Relaxed structures from a DFT study of the etch step CH3Cl(g) → CH3 (on 1 As) + Cl (on 1 In) (CH3Cl breaking its C-Cl bond) on bare In0.5Ga0.5As(110)

They can include metastable forms, forms that only their symmetry keeps from distorting, and reference structures, such as a clean host or a free molecule. Many lattices were held, and may come from another functional. Learned potentials proposed many of the starting structures, and made any amorphous part.

A slab (30 As, 1 C, 1 Cl, 15 Ga, 3 H and 15 In atoms), relaxed in r2SCAN+rVV10 with the first 24 atoms held:
65
Lattice="10.1604 0 0 -0.0606 14.3474 0 0 0 25" pbc="T T F"
As 9.29 2.441 6
As 2.495 7.223 6.001
As 5.863 12.005 6.002
As 2.868 0.101 6.187
As 6.235 4.884 6.186
As 9.6 9.665 6.185
In 0.324 0.246 6.726
In 3.692 5.027 6.726
In 7.057 9.808 6.729
Ga 7.025 2.679 6.833
Ga 0.23 7.46 6.834
Ga 3.598 12.243 6.835
As 5.894 1.146 8.337
In 0.028 3.471 8.277
As 9.26 5.927 8.338
In 3.393 8.253 8.278
As 2.467 10.711 8.339
In 6.761 13.036 8.279
Ga 3.418 1.101 8.382
Ga 6.785 5.884 8.382
Ga -0.008 10.668 8.379
As 2.648 3.445 8.492
As 6.013 8.226 8.495
As 9.381 13.01 8.493
As 5.933 4.759 10.438
As 9.289 9.558 10.433
As 2.499 14.338 10.446
In 6.847 2.295 10.496
As 9.472 2.262 10.528
Ga 3.449 4.679 10.491
As 2.678 7.047 10.532
In 0.053 7.104 10.478
Ga 6.804 9.481 10.484
As 6.045 11.844 10.544
In 3.418 11.88 10.486
Ga 0.011 14.243 10.5
As 2.537 3.513 12.482
As 5.899 8.293 12.465
As 9.281 13.101 12.51
Ga 0.07 3.457 12.571
As 9.439 5.799 12.61
Ga 3.436 8.238 12.583
As 2.642 10.58 12.631
Ga 6.822 13.023 12.606
As 6.08 1.018 12.657
In 3.45 1.055 12.713
In 6.813 5.84 12.697
In 0.015 10.638 12.687
Ga 0.34 7.364 14.122
Ga 3.698 12.164 14.137
Ga 7.147 2.613 14.151
In 3.664 5.037 14.249
In 7.023 9.811 14.228
In 0.27 0.247 14.346
As 9.493 2.648 14.769
As 2.678 7.389 14.785
As 6.042 12.153 14.794
As 9.496 9.408 14.947
As 6.137 4.66 14.978
As 2.719 14.208 14.983
Cl 9.088 13.906 16.775
H 0.24 11.935 16.876
H 8.647 11.598 17.006
C 9.462 12.239 17.332
H 9.538 12.275 18.415

A slab (30 As, 1 C, 1 Cl, 15 Ga, 3 H and 15 In atoms), relaxed in r2SCAN+rVV10 with the first 24 atoms held:
65
Lattice="10.1604 0 0 -0.0606 14.3474 0 0 0 25" pbc="T T F"
As 9.29 2.441 6
As 2.495 7.223 6.001
As 5.863 12.005 6.002
As 2.868 0.101 6.187
As 6.235 4.884 6.186
As 9.6 9.665 6.185
In 0.324 0.246 6.726
In 3.692 5.027 6.726
In 7.057 9.808 6.729
Ga 7.025 2.679 6.833
Ga 0.23 7.46 6.834
Ga 3.598 12.243 6.835
As 5.894 1.146 8.337
In 0.028 3.471 8.277
As 9.26 5.927 8.338
In 3.393 8.253 8.278
As 2.467 10.711 8.339
In 6.761 13.036 8.279
Ga 3.418 1.101 8.382
Ga 6.785 5.884 8.382
Ga -0.008 10.668 8.379
As 2.648 3.445 8.492
As 6.013 8.226 8.495
As 9.381 13.01 8.493
As 5.937 4.766 10.448
As 9.271 9.536 10.402
As 2.495 14.336 10.443
As 9.468 2.249 10.512
In 6.843 2.29 10.506
Ga 3.452 4.669 10.496
As 2.692 7.045 10.538
In 0.071 7.099 10.463
Ga 6.785 9.497 10.478
In 3.411 11.879 10.499
Ga 0.008 14.238 10.505
As 6.038 11.855 10.557
As 2.534 3.493 12.471
As 5.918 8.303 12.49
As 9.294 13.167 12.536
Ga 0.068 3.376 12.581
As 9.435 5.735 12.552
Ga 3.438 8.239 12.588
In 0.024 10.72 12.557
Ga 6.838 13.046 12.611
In 3.419 1.025 12.734
As 6.063 1.031 12.669
In 6.807 5.826 12.728
As 2.642 10.584 12.667
Ga 0.441 7.152 14.078
Ga 7.177 2.591 14.18
Ga 3.654 12.218 14.179
In 3.69 4.965 14.255
In 6.822 9.926 14.293
In 0.136 0.125 14.635
As 9.361 9.203 14.628
As 9.511 2.637 14.781
As 2.718 7.337 14.803
As 6.003 12.278 14.851
As 6.153 4.643 15.004
As 2.681 14.245 15.001
H 1.243 9.848 15.953
C 0.179 10.017 16.132
H -0.045 11.083 16.179
Cl 9.077 13.354 16.45
H 10.037 9.528 17.058

A slab (30 As, 1 C, 1 Cl, 15 Ga, 3 H and 15 In atoms), relaxed in r2SCAN+rVV10 with the first 24 atoms held:
65
Lattice="10.1604 0 0 -0.0606 14.3474 0 0 0 25" pbc="T T F"
As 9.29 2.441 6
As 2.495 7.223 6.001
As 5.863 12.005 6.002
As 2.868 0.101 6.187
As 6.235 4.884 6.186
As 9.6 9.665 6.185
In 0.324 0.246 6.726
In 3.692 5.027 6.726
In 7.057 9.808 6.729
Ga 7.025 2.679 6.833
Ga 0.23 7.46 6.834
Ga 3.598 12.243 6.835
As 5.894 1.146 8.337
In 0.028 3.471 8.277
As 9.26 5.927 8.338
In 3.393 8.253 8.278
As 2.467 10.711 8.339
In 6.761 13.036 8.279
Ga 3.418 1.101 8.382
Ga 6.785 5.884 8.382
Ga -0.008 10.668 8.379
As 2.648 3.445 8.492
As 6.013 8.226 8.495
As 9.381 13.01 8.493
As 5.93 4.761 10.44
As 9.297 9.55 10.437
As 2.501 14.331 10.439
In 6.851 2.301 10.489
As 9.475 2.272 10.537
Ga 3.444 4.684 10.489
In 0.055 7.09 10.487
As 2.681 7.052 10.538
Ga 6.813 9.476 10.488
As 6.047 11.839 10.54
In 3.421 11.872 10.487
Ga 0.016 14.254 10.492
As 2.537 3.512 12.48
As 5.906 8.304 12.481
As 9.284 13.099 12.487
As 6.076 1.016 12.641
Ga 0.07 3.452 12.597
As 9.441 5.799 12.633
Ga 3.439 8.238 12.597
As 2.642 10.581 12.632
Ga 6.822 13.021 12.594
In 3.446 1.053 12.702
In 6.815 5.848 12.693
In 0.016 10.639 12.691
Ga 7.136 2.612 14.134
Ga 0.335 7.386 14.135
Ga 3.691 12.17 14.137
In 3.667 5.036 14.242
In 7.049 9.813 14.249
In 0.264 0.204 14.353
As 9.478 2.606 14.785
As 2.679 7.383 14.793
As 6.034 12.149 14.775
As 6.139 4.657 14.974
As 9.519 9.441 14.977
As 2.723 14.22 14.975
H 7.161 14.286 16.507
Cl 9.267 13.23 16.623
C 8.05 0.001 17.211
H 8.478 1 17.256
H 7.693 13.994 18.195

A slab (30 As, 1 C, 1 Cl, 15 Ga, 3 H and 15 In atoms), relaxed in r2SCAN+rVV10 with the first 24 atoms held:
65
Lattice="10.1604 0 0 -0.0606 14.3474 0 0 0 25" pbc="T T F"
As 9.29 2.441 6
As 2.495 7.223 6.001
As 5.863 12.005 6.002
As 2.868 0.101 6.187
As 6.235 4.884 6.186
As 9.6 9.665 6.185
In 0.324 0.246 6.726
In 3.692 5.027 6.726
In 7.057 9.808 6.729
Ga 7.025 2.679 6.833
Ga 0.23 7.46 6.834
Ga 3.598 12.243 6.835
As 5.894 1.146 8.337
In 0.028 3.471 8.277
As 9.26 5.927 8.338
In 3.393 8.253 8.278
As 2.467 10.711 8.339
In 6.761 13.036 8.279
Ga 3.418 1.101 8.382
Ga 6.785 5.884 8.382
Ga -0.008 10.668 8.379
As 2.648 3.445 8.492
As 6.013 8.226 8.495
As 9.381 13.01 8.493
As 5.929 4.765 10.441
As 9.297 9.552 10.439
As 2.501 14.334 10.442
In 6.847 2.304 10.491
As 9.473 2.274 10.537
Ga 3.444 4.685 10.489
In 0.053 7.093 10.487
As 2.68 7.053 10.537
Ga 6.813 9.472 10.489
As 6.043 11.836 10.537
In 3.419 11.875 10.486
Ga 0.015 14.257 10.486
As 2.534 3.517 12.482
As 5.907 8.303 12.484
As 9.273 13.089 12.468
As 6.076 1.019 12.644
Ga 0.068 3.451 12.6
As 9.44 5.797 12.629
Ga 3.441 8.236 12.595
As 2.645 10.581 12.634
Ga 6.813 13.022 12.588
In 3.447 1.062 12.704
In 6.814 5.846 12.698
In 0.018 10.636 12.699
Ga 0.333 7.38 14.133
Ga 3.698 12.169 14.138
Ga 7.14 2.6 14.154
In 3.67 5.037 14.244
In 7.044 9.824 14.249
In 0.246 0.201 14.32
As 9.485 2.602 14.787
As 2.678 7.384 14.791
As 6.043 12.166 14.782
As 6.14 4.653 14.977
As 9.515 9.434 14.98
As 2.706 14.215 14.967
Cl 9.096 13.289 16.539
H 1.088 13.41 17.522
H 0.181 0.544 17.82
C 0.113 13.804 17.797
H 9.926 13.389 18.739

A slab (30 As, 1 C, 1 Cl, 15 Ga, 3 H and 15 In atoms), relaxed in r2SCAN+rVV10 with the first 24 atoms held:
65
Lattice="10.1604 0 0 -0.0606 14.3474 0 0 0 25" pbc="T T F"
As 9.29 2.441 6
As 2.495 7.223 6.001
As 5.863 12.005 6.002
As 2.868 0.101 6.187
As 6.235 4.884 6.186
As 9.6 9.665 6.185
In 0.324 0.246 6.726
In 3.692 5.027 6.726
In 7.057 9.808 6.729
Ga 7.025 2.679 6.833
Ga 0.23 7.46 6.834
Ga 3.598 12.243 6.835
As 5.894 1.146 8.337
In 0.028 3.471 8.277
As 9.26 5.927 8.338
In 3.393 8.253 8.278
As 2.467 10.711 8.339
In 6.761 13.036 8.279
Ga 3.418 1.101 8.382
Ga 6.785 5.884 8.382
Ga -0.008 10.668 8.379
As 2.648 3.445 8.492
As 6.013 8.226 8.495
As 9.381 13.01 8.493
As 5.929 4.763 10.437
As 9.297 9.55 10.438
As 2.499 14.331 10.442
In 6.848 2.303 10.49
As 9.473 2.273 10.538
Ga 3.445 4.686 10.488
In 0.051 7.089 10.489
As 2.678 7.052 10.537
Ga 6.811 9.475 10.487
As 6.046 11.838 10.539
In 3.421 11.872 10.488
Ga 0.013 14.255 10.49
As 2.535 3.516 12.479
As 5.906 8.297 12.475
As 9.264 13.087 12.487
As 6.078 1.023 12.631
Ga 0.068 3.453 12.6
As 9.431 5.795 12.634
Ga 3.441 8.237 12.594
As 2.646 10.581 12.637
Ga 6.795 13.025 12.598
In 3.455 1.061 12.698
In 6.804 5.836 12.698
In 0.019 10.633 12.695
Ga 0.333 7.38 14.132
Ga 3.703 12.162 14.148
In 7.041 9.811 14.241
In 0.308 0.254 14.255
Ga 7.093 2.52 14.274
In 3.664 5.031 14.251
As 9.49 2.603 14.784
As 2.676 7.382 14.789
As 6.046 12.153 14.791
As 6.135 4.664 14.97
As 9.51 9.432 14.974
As 2.718 14.214 14.98
Cl 6.465 1.119 16.475
H 7.835 2.781 17.458
C 6.875 2.342 17.726
H 6.088 3.092 17.726
H 6.928 1.813 18.674
